First-principles data

## beta-silicon nitride in P63/m, No. 176, defect pair of a nitrogen monovacancy and interstitial hydrogen, charge +1, spin 1/2, on the N site with 3 Si at a mean 1.73 Å, about Cs symmetry, nucleus: N with 3 Si at 1.71 to 1.74 Å, 3.8 Å from the atom with the most spin, mean of 2 alike
r²SCAN on HSE06 geometries results
remark: this charge is never the stable one
quadrupole coupling eQVzz/h of ¹⁴N: -2.13 MHz
net spin on the atom (in its Voronoi cell): 0.024 electrons

## one adsorbed S atom on an Mo(110) substrate
transition-state theory on r²SCAN+rVV10 results
remark: this method missed its lab check on barriers
rate per path of hopping in the easiest direction (25 °C): 1.6 s⁻¹
rate per path of hopping in the easiest direction (100 °C): 440 s⁻¹
rate per path of hopping in the easiest direction (250 °C): 260000 s⁻¹
rate per path of hopping in the easiest direction (400 °C): 8.9e+06 s⁻¹

## N-covered NiSi2(111) surface with Si termination (atomic N adlayer), periodic surface cell of 1.15 square nanometres
optB88-vdW//rev-vdW-DF2 results
remark: not checked against measurements
mean formation energy per adsorbate (0.9 per nm², against N2(g)): 0.42 eV

## clean Pt(111), reaction Ru(tmm)(CO)3 → C7H5O3Ru* + H* (by C-H scission; Ru(tmm)(CO)3 = tricarbonyl(trimethylenemethane)ruthenium) at a full inhibitor layer of butanethiol (bound by BuSH → C4H9S* + ½ H2; 5.4 per nm²), surface cell area 1.67 nm², p = 10 Pa
transition-state theory on rev-vdW-DF2//r²SCAN+rVV10 results
remark: not checked against measurements; a surface atom is drawn up, over an unknown barrier; from a constrained structure, not a true saddle; with estimated vibrations
log10 of the rate constant of the reaction from the adsorbed state in s⁻¹ (250 °C): -30.7